DFT results

Calculations on a Hf atom occupying an Al lattice site neighboring a Be atom occupying an Al lattice site (Hf(Al)–Be(Al)) in 2H-aluminium nitride (charge -1, spin 1/2, about C1 symmetry, nucleus: Al with 4 N at 1.87 to 1.90 Å, 3.35 Å from the atom with the most spin) with HSE06 hybrid DFT (remark: the isotropic part lacks core polarization) yield an isotropic ²⁷Al hyperfine coupling a of 41.2 MHz and an axial ²⁷Al hyperfine coupling b (A∥ = a + 2b) of 2.09 MHz.
With PBEsol on HSE06 geometries, we obtain for Hf on Al's site next to a vacancy of O in alpha-Al2O3 [R-3c] (charge -1, spin 1, about C1 symmetry, nucleus: Al with 5 O at 1.88 to 2.02 Å, 3.02 Å from the atom with the most spin) (remark: the ground state is unsure; the isotropic part lacks core polarization) an isotropic ²⁷Al hyperfine coupling a of 84.7 MHz and an axial ²⁷Al hyperfine coupling b (A∥ = a + 2b) of 3.99 MHz.